DFT results

## Al3InP4 (space group P-43m), +0.5% biaxial strain in the (001) plane
PBEsol results
lowest optical phonon at the zone centre (negative if imaginary): 91.51 cm⁻¹